Rb5UO6 in C2/m; r2SCAN shifted to the HSE06 gap; computed onset above band gap: 0.01 eV; onset of direct absorption at 10 per μm: 1.27 eV; direct absorption at 589 nm: 0.017 per μm; efficiency of an ideal solar cell 0.5 μm thick by direct absorption: 20.2 %
SrCaPtAu in Amm2, No. 38; r²SCAN; field gradient Vzz (Pt): -11.1 ×10²¹ V/m²; field gradient's asymmetry (Pt): 0.44; field gradient Vzz (Au): 20.9 ×10²¹ V/m²; field gradient's asymmetry (Au): 0.04; quadrupole coupling size (Au): 276 MHz; highest NQR line (Au): 138 MHz
Rb2ScNpS4 in P2/m; HSE; computed least direct gap: 1.26 eV
Fe6O7F5 in C2; r2SCAN with spin–orbit coupling; magnetic anisotropy constant: 0.16 MJ/m³; magnetic anisotropy energy: 0.032 meV per magnetic atom
PdInIrO6 in P-31c; r²SCAN; quadrupole coupling size (Ir): 398 MHz; highest NQR line (Ir): 199 MHz
Na$_{5}$NpO$_{6}$ in C2/m, No. 12, free carriers (electrons); r2SCAN with spin–orbit coupling (remark: The undoped crystal's own electrons and holes change the coefficient by 10 μV/K or more up to 10¹⁹ per cm³ at 600 K and up to 10²⁰ at 900 K, and the second set's often at heavier doping and lower temperature too. Those values, of which some even have their sign reversed, hang on the gap, and on giving electrons and holes the same relaxation time. r2SCAN usually makes a gap too narrow. HSE06 gives these bands a gap of 2.94 eV; The electrons are so heavy that they may hop rather than move in bands, which the calculation assumes); Seebeck coefficient at 600 K (doping 1e+18 per cm³): 56 μV/K
Ti$_{2}$CrRh in P4/mmm, No. 123; r2SCAN with spin–orbit coupling; magnetic anisotropy constant: 0.17 MJ/m³; magnetic anisotropy energy: 0.062 meV per magnetic atom
hexagonal antiperovskite Ba$_{3}$SbN in P6$_{3}$/mmc, No. 194, barium self-interstitial (Ba$_{i}$), in the growth that favours it most; r2SCAN+rVV10 with HSE06 band edges; formation energy with Fermi level in mid gap: 2.59 eV
bcc W, dilute-limit S incorporation; r²SCAN (remark: it replaces W); change of volume: -1.3 Å³ per solute atom; strongest binding with a neighbouring vacancy: 1.22 eV
CeThPt$_{6}$ in P4/mmm, No. 123; r²SCAN; mean Bader charge (Ce): 1.64 e; mean Bader charge (Th): 1.98 e; mean Bader charge (Pt): -0.60 e
NaNiUS$_{4}$ in P2$_{1}$/m, No. 11; r²SCAN; mean Bader basin volume (Na): 9.9 Å³; mean Bader basin volume (Ni): 11.9 Å³; mean Bader basin volume (U): 18.5 Å³; mean Bader basin volume (S): 26.3 Å³
WTe2 on Mo0.75W0.25Te2; r2SCAN+rVV10; interface dipole: -0.048 eV
Sc$_{2}$ZrNiIr$_{2}$Al$_{3}$ in Amm2, No. 38; r²SCAN; field gradient Vzz (Ir): 32.2 ×10²¹ V/m²; field gradient's asymmetry (Ir): 0.30; quadrupole coupling size (Ir): 635 MHz; highest NQR line (Ir): 322 MHz
Zn5TeSe4 in R3m; r²SCAN; rms displacement along one axis at 298 K (Zn): 0.116 Å; rms displacement along one axis at 298 K (Te): 0.106 Å; rms displacement along one axis at 298 K (Se): 0.099 Å
Ca$_{6}$MgRh$_{2}$ in Immm, No. 71; r²SCAN; energy above hull: 26 meV/atom; cohesive energy: 3.05 eV/atom; states at Fermi level: 0.53 per eV per atom; unenhanced Sommerfeld coefficient: 11.34 mJ/(mol K²); density: 2.95 g/cm³
Ca3As2P in P-62m; r2SCAN+rVV10 shifted to the HSE06 gap; direct absorption at 589 nm: 4.0 per μm
CsPdCl$_{3}$ in Ibam, No. 72, free carriers (electrons); r2SCAN with spin–orbit coupling; highest power factor over relaxation time (600 K): 11 ×10¹⁰ W/(m K² s); highest power factor over relaxation time (900 K): 10 ×10¹⁰ W/(m K² s)
CsK$_{2}$Hg$_{2}$Br$_{7}$ in I4/mmm, No. 139; r2SCAN+rVV10; field gradient Vzz (Hg): -6.97 ×10²¹ V/m²; field gradient's asymmetry (Hg): 0.00; quadrupole coupling size (Hg): 65.2 MHz; highest NQR line (Hg): 32.6 MHz
Ca$_{2}$IrIn$_{8}$ in P4/mmm, No. 123; r²SCAN; field gradient Vzz (Ir): 1.39 ×10²¹ V/m²; field gradient's asymmetry (Ir): 0.00
SrLaAuTe3 in Pnma; r2SCAN+rVV10; field gradient Vzz (La): 1.96 ×10²¹ V/m²
CuCrHfS$_{4}$ in P2/m, No. 10; r2SCAN with spin–orbit coupling; magnetic anisotropy constant: 0.024 MJ/m³; magnetic anisotropy energy: 0.019 meV per magnetic atom
diamond cubic Si, substitutional palladium (Pd$_{Si}$); HSE (remark: further charges may be stable); transition level above valence band (0/-1): 0.97 eV; transition level below conduction band (0/-1): 0.18 eV [experiment: Si (Fd-3m): defect level above the valence band 0.34 eV (for Pd, acceptor), defect level below the conduction band 0.22 eV (single crystal, for Pd, acceptor, substitutional)]
HfFeGe in I4/mmm, No. 139; r2SCAN with spin–orbit coupling; magnetic anisotropy constant: -0.98 MJ/m³; magnetic anisotropy energy: -0.29 meV per magnetic atom
CaNiPt2 in R-3m; r²SCAN; field gradient Vzz (Pt): -24.9 ×10²¹ V/m²; field gradient's asymmetry (Pt): 0.08